Calculated properties

Zr2FeN [P63/mmc] by r2SCAN (remark: doubtful) → single-crystal elastic constant C44 75.06 GPa, orbital moment m$_{orb}$ of the most strongly magnetic element 0.048 Bohr magnetons, ν (Hill average) 0.259, isotropic aggregate V$_P$ 5.923 km/s, aggregate shear-wave velocity V$_S$ 3.376 km/s, elastic Debye temperature θ$_D$ 451.2 K
InCuGe$_2$O$_6$ [R3] by MACE-MPA-0 (machine-learned potential) → single-crystal elastic constant C44 36.96 GPa, ν (Hill average) 0.315, isotropic aggregate V$_P$ 5.811 km/s, aggregate shear-wave velocity V$_S$ 3.020 km/s, elastic Debye temperature θ$_D$ 449.5 K
La4Sn2O [I4/mmm] by MACE-MPA-0 (machine-learned potential) → single-crystal elastic constant C44 20.23 GPa, ν (Hill average) 0.283, isotropic aggregate V$_P$ 3.671 km/s, aggregate shear-wave velocity V$_S$ 2.019 km/s, elastic Debye temperature θ$_D$ 216.3 K
ordered InAs$_{0.2}$Sb$_{0.8}$ [I-4] by PBEsol → single-crystal elastic constant C44 27.76 GPa, ν (Hill average) 0.297, empirically predicted hardness H$_V$ 3.185 GPa, isotropic aggregate V$_P$ 3.591 km/s, aggregate shear-wave velocity V$_S$ 1.929 km/s, elastic Debye temperature θ$_D$ 199.4 K